Calculated properties

Calculations on CsVOBr4 [C2] with GGA-PBEsol (remark: doubtful) yield a hole effective mass m_h* harmonically averaged over directions of 2.305 m₀.
With r²SCAN, we obtain for Ba₂SrCaSe₄ [P2/m, monoclinic] (remark: without LO-TO splitting) a highest-frequency Γ mode without LO–TO splitting of 184 1/cm.
With r²SCAN, we obtain for SrAuSi3 [I4mm] an average volume per atom of 19.4 Å3/atom.
Calculations on Cs₂SnCl₃I [I4mm, tetragonal] with r²SCAN (remark: doubtful) yield a lowest optical phonon frequency at Γ (imaginary shown as negative) of -55.59 1/cm.
Calculations on Sc₂Mn₂Ni₃Ru [Fmmm, orthorhombic] with HSE yield a net spin moment of 1.26 μB/atom.
Calculations on CuGePSe [R3m, rhombohedral] with HSEsol yield an average volume per atom of 19.8 Å3/atom.
Calculations on Cs₂CaI₄ [I4/mmm, tetragonal] with TASK yield an electron effective mass of 0.69 m₀.
With TM, we obtain for Ti₅CN₄ [P-6m2, hexagonal] a net spin moment of 0.11 μB/atom.
With PET-OMat-S (machine-learned potential), we obtain for NiCu₃Ga₂ [P-3m1, trigonal] an average volume per atom of 13.0 Å3/atom.
With LDA, we obtain for VNb₄N₅ [P-6m2, hexagonal] a heat of formation of -1.55 eV atom⁻¹.
With PET-OMat-S (machine-learned potential), we obtain for Sm₃CoSn [Pm-3m, cubic] a compression modulus of 49 GPa.
Calculations on Na3YP2O8 [C2/m] with r²SCAN yield a ρ_calc of 3.325 g/cm^3, an avg. NN distance r_NN of 1.747 Å, a unit-cell edge length a of 8.829 Å, a cell parameter along the b axis of 5.598 Å, a length of lattice vector c of 7.029 Å and an angle between the a and c axes of the conventional cell of 90.31 °.
With HISS, we obtain for Mg2ZnAl6 [C2/m] an average volume per atom of 18.4 Å3/atom.
Calculations on Ca₂GdO₃ [P-3m1, trigonal] with r²SCAN (remark: not the ground state; without LO-TO splitting) yield a highest-frequency Γ mode without LO–TO splitting of 455 1/cm.
With SevenNet-l3i5 (machine-learned potential), we obtain for ScIn₃S₆ [R3, rhombohedral] a polycrystalline shear modulus in the Voigt-Reuss-Hill approximation of 21.09 GPa, an E_VRH of 57.65 GPa, an elastic stiffness constant C11 of 110.6 GPa, an elastic stiffness constant C12 of 63.52 GPa, an elastic stiffness constant C13 of 49.65 GPa and an elastic stiffness constant C33 of 103.2 GPa.
With r2SCAN+SOC, we obtain for Ti₃MoRu₄ [P4/mmm, tetragonal] a calculated band gap of 0.00 eV.
With r2SCAN+rVV10, we obtain for V₄Ir [C2/m, monoclinic] a calculated band gap of 0.00 eV.
With PBEsol+U, we obtain for BaTaBiO₆ [P312, trigonal] an average volume per atom of 16.5 Å3/atom.
With HSE, we obtain for ScAlN₂ [Cmmm, orthorhombic] (remark: doubtful: the cell and its end members may not have kept one structure) a mixing enthalpy with respect to P42/mnm AlN and P42/mnm ScN of 85.82 meV/atom.
Calculations on LaScGa₂ [P4/mmm, tetragonal] (+1% uniaxial strain along [001]) with HSE (remark: without LO-TO splitting) yield a highest-frequency Γ mode without LO–TO splitting of 202 1/cm.
With r²SCAN, we obtain for BaSiF₆ [R-3m, rhombohedral] a heat of formation of -3.84 eV atom⁻¹. In experiments on BaSiF6 (R-3m), the formation enthalpy is -2894 kJ/mol, or -3.749 eV/atom (298 K).
Calculations on LiZnAs [P6₃mc, hexagonal] with GGA-PBEsol (remark: without LO-TO splitting) yield a highest-frequency Γ mode without LO–TO splitting of 314 1/cm.
With WC, we obtain for Sr₂CaSnSe₄ [P2/m, monoclinic] a hole effective mass m_h* harmonically averaged over directions of 0.575 m₀.
Calculations on SnSi₇ [R3, rhombohedral] with MS2 yield an average volume per atom of 19.4 Å3/atom.